Simulation summary

non-crystalline In2O3, In atom (bonded to 5 O; 2.51 Å from the defect) at interstitial H (charge +1; as a hydroxyl; nearest metals In at 2.5 Å, In at 2.5 Å, In at 2.7 Å, In at 2.8 Å and In at 2.9 Å) by r2SCAN (remark: such values missed their lab check, which had only other elements; a learned potential made the glass) => quadrupole coupling C_Q of ¹¹⁵In 172 MHz, field-gradient asymmetry η 0.29
amorphous oxide of In and Ga in the atomic ratio 3:1, In atom (bonded to 6 O at 2.10 to 2.60 Å), defect-free quenched configuration #2 by HSE06 on r2SCAN geometries (remark: such values missed their lab check, which had only other elements; a learned potential made the glass) => quadrupole coupling C_Q of ¹¹⁵In 239 MHz
melt-quenched amorphous InGaZnO4 (quench rate 270 K/ps), In atom (bonded to 4 O and 1 H; to 5 O without the defect; 2.19 Å from the defect) at an O vacancy holding two H (charge +2; as one H on metal and a hydroxyl; the missing O was bonded to 2 In, 1 Ga and 1 Zn; nearest metals Ga at 1.7 Å, Zn at 2.2 Å, In at 2.3 Å, In at 2.3 Å and In at 3.7 Å) by r2SCAN (remark: such values missed their lab check, which had only other elements; a learned potential made the glass; the sign means little, as η is near 1) => quadrupole coupling C_Q of ¹¹⁵In -100 MHz, field-gradient asymmetry η 0.97
In-Ga-Zn oxide (amorphous, 5:1:6 metal atomic ratio), In atom (bonded to 6 O; 2.65 Å from the defect) at interstitial H (charge -1; as H on metal; nearest metals Zn at 1.7 Å, Zn at 1.8 Å, In at 2.6 Å, In at 2.9 Å and Ga at 3.0 Å) by LAK on r2SCAN geometries (remark: such values missed their lab check, which had only other elements; a learned potential made the glass; usually not the lowest form at this charge) => quadrupole coupling C_Q of ¹¹⁵In 268 MHz
In-Ga-Zn oxide (amorphous, 4:1:1 metal atomic ratio), In atom (bonded to 6 O; 3.68 Å from the defect) at an O vacancy (charge 0; the missing O was bonded to 3 In and 1 Zn; nearest metals Zn at 1.9 Å, In at 2.0 Å, In at 2.1 Å, In at 2.3 Å and In at 3.7 Å) by r2SCAN (remark: such values missed their lab check, which had only other elements; a learned potential made the glass; it may ionize in a larger cell) => quadrupole coupling C_Q of ¹¹⁵In 106 MHz, field-gradient asymmetry η 0.86
amorphous oxide of In and Zn in the atomic ratio 5:1, In atom (bonded to 5 O and 1 H; to 5 O without the defect; 2.10 Å from the defect) at interstitial H (charge -1; as H on metal; nearest metals In at 1.9 Å, In at 1.9 Å, In at 2.1 Å, In at 3.0 Å and In at 3.2 Å) by r2SCAN (remark: such values missed their lab check, which had only other elements; a learned potential made the glass; usually not the lowest form at this charge) => quadrupole coupling C_Q of ¹¹⁵In 181 MHz, field-gradient asymmetry η 0.24
In-Ga-Zn oxide (amorphous, 2:3:1 metal atomic ratio), In atom (bonded to 6 O; 3.75 Å from the defect) at interstitial H (charge +1; as a hydroxyl; nearest metals Ga at 2.4 Å, Zn at 2.8 Å, In at 2.8 Å, In at 3.4 Å and In at 3.5 Å) by HSE06 on r2SCAN geometries (remark: such values missed their lab check, which had only other elements; a learned potential made the glass) => quadrupole coupling C_Q of ¹¹⁵In -325 MHz
In-Ga-Zn oxide (amorphous, 2:2:1 metal atomic ratio), In atom (bonded to 5 O at 2.05 to 2.30 Å), defect-free quenched configuration #7 by r2SCAN with semicore states (remark: such values missed their lab check, which had only other elements; a learned potential made the glass) => quadrupole coupling C_Q of ¹¹⁵In -419 MHz